Mn2OF3 (C2/m) by r2SCAN+U → resistivity times mean free path along worst axis 835 ×10⁻¹⁶ Ω m², spin polarisation of current 100 %
Sr2InBiAs (P21/m) by DFT-HSE06 → computed band gap 0.0 eV
BaAg2ThI8 (P-1) by r2SCAN+rVV10 → band centre from the valence band top (filled shells, Th 5f) -1.45 eV, electrons per atom (filled shells, I 5p) 5.4, band centre from the valence band top (filled shells, I 5p) -1.94 eV
C2H10BGa (P212121) by r2SCAN+rVV10 → mean Bader basin volume (Ga) 13.2 Å³, mean Bader basin volume (B) 3.7 Å³, mean Bader basin volume (C) 13.6 Å³, mean Bader basin volume (H) 7.9 Å³
Ca2YPt4Ga3 (P-4m2) by DFT-r2SCAN → mean Bader basin volume (Ca) 14.0 Å³, mean Bader basin volume (Y) 14.9 Å³, mean Bader basin volume (Pt) 27.3 Å³, mean Bader basin volume (Ga) 16.3 Å³
Pd8AlSb2 (C2/m) by DFT-r2SCAN → interband ε2 (0.5 eV) 92, interband ε2 (0.75 eV) 50, interband ε2 (1 eV) 27, interband ε2 (1.25 eV) 25, interband ε2 (1.5 eV) 20, interband ε2 (2 eV) 19
In2(TeO3)3 (Pnma) by DFT-r2SCAN → mean Bader basin volume (In) 11.9 Å³, mean Bader basin volume (Te) 17.2 Å³, mean Bader basin volume (O) 14.3 Å³
InSb2Se (Cm) by r2SCAN+rVV10 → electrons per atom (filled shells, In 5s) 1.4, band centre from the Fermi level (filled shells, In 5s) -4.85 eV, electrons per atom (filled shells, In 5p) 1.6, electrons per atom (filled shells, Sb 5s) 1.7, band centre from the Fermi level (filled shells, Sb 5s) -9.27 eV, electrons per atom (filled shells, Sb 5p) 3.1
Cr2Pt6B (Fm-3m) by DFT-r2SCAN → colour CIELAB (L*) 84, colour CIELAB (a*) -4, colour CIELAB (b*) 4, colour CIELAB (C*) 5
Au12Zn6Ge (R-3) by DFT-r2SCAN → volume 17 Å³ per atom
Zr3Pd2Zn9 (Immm) by DFT-r2SCAN → nearest neighbours (Zn–Zn) 2.36 Å, nearest neighbours (Pd–Zn) 2.55 Å, nearest neighbours (Zr–Pd) 2.92 Å, nearest neighbours (Zr–Zn) 2.94 Å
Li3Tc2O6 (C2/m) by DFT-r2SCAN → computed band gap 0.2 eV
RbKThCl6 (P-31c) by r2SCAN+rVV10 → formation energy -2.5 eV per atom
Fr2LiRh3F12 (R-3m) by DFT-r2SCAN → distance to the next valence band 0.01 eV
CsTlHfF6 (P312) by DFT-r2SCAN → electron mass (in the ab plane) 3.1 m_e, electron mass (along c) 0.62 m_e
uranium beryllide (UBe13) (Fm-3c) by DFT-r2SCAN → nearest neighbours (Be–Be) 2.15 Å, nearest neighbours (U–Be) 3.00 Å
Ba2Pd6BiSb (C2/m) by r2SCAN+rVV10 → interband ε2 (0.5 eV) 38, interband ε2 (0.75 eV) 25, interband ε2 (1 eV) 18, interband ε2 (1.25 eV) 20, interband ε2 (1.5 eV) 21, interband ε2 (2 eV) 15
rubidium trifluoromethoxide (RbCOF3) (P21/c) by DFT-r2SCAN → nearest neighbours (C–O) 1.22 Å, nearest neighbours (C–F) 1.40 Å, nearest neighbours (Rb–O) 2.87 Å
La2Ru2GaSn (Cm) by DFT-r2SCAN → nearest neighbours (La–Ru) 2.53 Å, nearest neighbours (Ru–Ga) 2.55 Å, nearest neighbours (Ru–Sn) 2.67 Å
WPd6Cu5 (Cmmm) by DFT-r2SCAN → absorption of a small sphere in water (400 to 700 nm) 11 μm²/μm³, absorption of a small sphere in water (700 to 1350 nm) 2.9 μm²/μm³
WRh2Pt (I4/mmm) by DFT-r2SCAN → mean Bader basin volume (W) 13.1 Å³, mean Bader basin volume (Rh) 14.2 Å³, mean Bader basin volume (Pt) 16.4 Å³
Na3Ca2UO6 (C2/m) by r2SCAN+U shifted to the HSE06 gap → refractive index at long wavelengths 1.81, electronic permittivity 3.27, refractive index at 589 nm 1.84, birefringence at long wavelengths 0.073, birefringence at 589 nm 0.078, Abbe number 38
C7H3Br2NO (P-1) by r2SCAN+rVV10 → mean Bader charge (C) 0.24 e, mean Bader charge (H) 0.30 e, mean Bader charge (O) -1.20 e, mean Bader charge (N) -1.31 e, mean Bader charge (Br) -0.04 e
Ca2NiGe3 (Fmmm) by DFT-r2SCAN → field gradient Vzz (Ni) 2.16 ×10²¹ V/m², field gradient's asymmetry (Ni) 0.43, quadrupole coupling size (Ni) 8.47 MHz, highest NQR line (Ni) 4.37 MHz